{"formula": "GaEt3 adsorbed on bare NiAl(110)", "case": "coverage 1.08 per nm², intact", "xc": "r²SCAN+rVV10", "remark": "at best metastable, as a reacted form is lower in r2SCAN+rVV10", "shortest Ga(adsorbate)-Al(surface) bond length [Å]": 2.71, "shortest Ga(adsorbate)-Ni(surface) bond length [Å]": 2.49, "maximum change in Ga–C bond length upon adsorption [Å]": 0.148}